Computed values

Q: What does PBEsol0 give for Al4SbAs2P [P-42m] (remark: doubtful: it includes the strain energy of another functional's geometry)?
A: The energy of mixing ΔE_mix (reference states: Al4As3P and Al4Sb3P, both in space group P-43m) is 21.89 meV atom⁻¹.